rhombohedral CdCs<sub>6</sub>Pb<sub>6</sub>Tl<sub>6</sub> (R-3, no. 148)
functional: r²SCAN
modulus of elasticity in shear: 6 GPa
Young's modulus of elasticity: 17 GPa

tetragonal In<sub>2</sub>MgNb<sub>6</sub> (I4/mmm, no. 139)
functional: r²SCAN
modulus of elasticity in shear: 27 GPa
Young's modulus of elasticity: 75 GPa

CuTe (Fm-3m)
functional: r2SCAN+rVV10
modulus of elasticity in shear: 28 GPa
Young's modulus of elasticity: 75 GPa

orthorhombic HfS<sub>4</sub>Sn<sub>2</sub> (Pbam, no. 55)
functional: r2SCAN+rVV10
modulus of elasticity in shear: 17 GPa
Young's modulus of elasticity: 40 GPa

tetragonal IrOsSb<sub>2</sub>Zr<sub>2</sub> (P-4m2, no. 115)
functional: r²SCAN
modulus of elasticity in shear: 61 GPa
Young's modulus of elasticity: 162 GPa

tetragonal Be<sub>2</sub>NiO<sub>3</sub> (P4<sub>2</sub>/mmc, no. 131)
functional: r²SCAN
modulus of elasticity in shear: 116 GPa
Young's modulus of elasticity: 297 GPa

monoclinic Ag<sub>2</sub>AuGe<sub>2</sub>P<sub>6</sub>Si<sub>3</sub> (Cm, no. 8)
functional: r²SCAN
modulus of elasticity in shear: 45 GPa
Young's modulus of elasticity: 116 GPa

rhombohedral SSc<sub>2</sub>Se<sub>2</sub> (R-3m, no. 166)
functional: r2SCAN+rVV10
modulus of elasticity in shear: 24 GPa
Young's modulus of elasticity: 59 GPa

orthorhombic B<sub>6</sub>MoRe<sub>2</sub> (Cmcm, no. 63)
functional: r²SCAN
modulus of elasticity in shear: 274 GPa
Young's modulus of elasticity: 647 GPa

cubic Ca<sub>3</sub>LaO<sub>4</sub> (Pm-3m, no. 221)
functional: r²SCAN
modulus of elasticity in shear: 73 GPa
Young's modulus of elasticity: 183 GPa

rhombohedral gallium fluoride
functional: r²SCAN
modulus of elasticity in shear: 51 GPa
Young's modulus of elasticity: 110 GPa

Li2GaC3 (P-3m1)
functional: r²SCAN
modulus of elasticity in shear: 55 GPa
Young's modulus of elasticity: 134 GPa